First-principles data

DFT-LDA predicts that Mg7ReP4N12 (P1) (far pair) has a cell spin magnetic moment of 6 μB and a largest atomic spin magnetic moment of 1.995 μB.
AM05 gives neutral interstitial Ni in ZrNiSi (Pnma) (periodic cell with 24 atoms) (remark: doubtful: the average over energy may be far from the value at the Fermi level itself, and can even change the other way) a density of electronic states g(E) within roughly 0.4 eV on either side of the Fermi level of 0.533 states/eV per atom.
SevenNet-l3i5 (machine-learned potential) predicts that a neutral vacancy on the Sc sublattice (site 5 of 5) in Sc12GaAl3 (P4/mmm) (32-atom supercell, referenced to the pure elements) has a ΔEf of 1.3 eV.
GGA-PBEsol gives TaTi2Nb12 (I4/m) an average volume per atom of 17 Å3/atom.